Calculated properties

Sn4C2AsSe (P-6m2, no. 187) was studied in GAM, where its E_f equals 0.89 eV atom⁻¹.
Within LAK, MgFeC2O6 (R-3) is found to have a highest spin magnetic moment among all atomic sites of 3.696 μB.
FeHfH (Pmma, no. 51) was studied in SOGGA, where its mean density of states in a window of roughly ±0.2 eV centred on EF equals 0.429 states/eV per atom, its spin polarization near the Fermi level equals 36.78 %, its highest spin magnetic moment among all atomic sites equals 1.119 μB, its magnetocrystalline anisotropy energy (positive for an easy axis) equals -0.025 meV/atom, its uniaxial magnetocrystalline anisotropy constant Ku (positive for easy axis) equals -0.364 MJ/m³ and its μ_orb of the most magnetic element equals 0.039 μB.
FeTi2F9 (P-3m1, no. 164) was studied in PBEsol, where its mean density of states in a window of roughly ±0.4 eV centred on EF equals 0.501 states/eV per atom, its spin polarization near the Fermi level equals -90.32 %, its G_Hill equals 41.25 GPa, its Young's modulus (Voigt–Reuss–Hill average) equals 108.8 GPa, its second-order elastic constant C11 equals 154.3 GPa and its second-order elastic constant C12 equals 59.61 GPa.
SnH4 (I-43m) was studied in MACE-MPA-0+D3(BJ) (machine-learned potential), where its cell volume per atom equals 22.0 Å³ per atom.
AgCu4NiBi2 (Pm) was studied in PET-OMat-S (machine-learned potential), where its cell volume per atom equals 16.8 Å³ per atom.
Within AM05, GaIn3Zn2Mg12 (P-6, no. 174) ((10-10) in-plane biaxial strain of +1%) is found to have a mean density of states in a window of roughly ±0.4 eV centred on EF of 0.396 states/eV per atom.
ZnTe (P63/mmc, no. 194) (starting prototype: NiAs) was studied in vdW-DF-C09 (remark: doubtful: it includes the strain energy of another functional's geometry), where its total energy with respect to the P63/mmc structure equals -47.65 meV/atom.
W4MoGe3 (I4/mcm) (on the lattice of Nb4MoGe3) was studied in PET-MAD-S 1.6 (machine-learned potential), where its bulk modulus K equals 148 GPa.
Within r2SCAN, purple plague (Al2Au) ((111) biaxial strain, ε∥ = +2%, ε⊥ = 0) is found to have a mean density of states in a window of roughly ±0.2 eV centred on EF of 0.301 states/eV per atom, an average electron speed at the Fermi level of 11.03 10⁵ m/s, an E_strain of 11.46 meV/atom and a direction-averaged in-plane stress σip (positive for tension) of 4.925 GPa.
Within r2SCAN, Y2Se3 (R-3, no. 148) is found to have a hole effective mass (harmonic mean over directions) of 0.498 mₑ.
Within r2SCAN, VMgCl6 (R-3, no. 148) is found to have a magnetization M of 0.12 μB/atom.
Within PBEsol, SnZnMg (P63/mmc, no. 194) (remark: without LO-TO splitting) is found to have a highest-frequency Γ mode without LO–TO splitting of 265 cm⁻¹.
Within r2SCAN, PtCu5Al4 (P3m1) (-3.6% biaxial strain in the (0001) plane) is found to have an out-of-plane strain ε⊥ for the (0001) orientation of 2.575 %.
Al2PdFe2B2 (Cmmm, no. 65) was studied in HISS, where its mean density of states in a window of roughly ±0.2 eV centred on EF equals 0.165 states/eV per atom, its spin polarization near the Fermi level equals -3.28 % and its highest spin magnetic moment among all atomic sites equals 2.121 μB.
Pd7GeSi6 (P4/mmm, no. 123) (lattice fixed to that of Co7GeSi6) was studied in vdW-DF2, where its mean density of states in a window of roughly ±0.4 eV centred on EF equals 0.245 states/eV per atom.